* MgHgZnCdS4 (Pm): PBEsol (remark: doubtful: it relaxed to a cell whose proportions differ from the given one's by over 8%) volume per atom 22.9 Å³ per atom
* ordered Ge0.375Sn0.375Si0.25 (#8): r2SCAN volume per atom 26.2 Å³ per atom